First-principles data

formula & case & functional & remark & energy difference ΔE relative to the polar phase [meV per 4-atom cell] \\
\hline
2D SnS (monolayer, SnS prototype) & ε$_{biaxial}$ = -4%, nonpolar geometry using the polar state's lattice vectors & HSE06 on r2SCAN+rVV10 geometries & not checked against measurements & 43.82 \\
2D GeS (monolayer, SnS prototype) & at +4% strain along the armchair axis with the other axis held, in a form with the polar displacement turned along the zigzag axis, on the polar form's lattice & LDA & not checked against measurements & 169.23 \\
an SnS-type monolayer of GeSe & at -1% biaxial strain, in a form with the polar displacement turned along the zigzag axis, on the polar form's lattice & r²SCAN & not checked against measurements; the gap closes away from the polar form, so it's sensitive to the k-mesh & 671.24 \\
2D SnSe (monolayer, SnS prototype) & at +1% biaxial strain, in a form with the polar displacement turned along the zigzag axis, on the polar form's lattice & r2SCAN+rVV10 & not checked against measurements & 86.45 \\
an SnS-type monolayer of SnTe & at +1% biaxial strain, in a form with the polar displacement turned along the zigzag axis, on the polar form's lattice & r2SCAN+rVV10 & not checked against measurements & 16.50 \\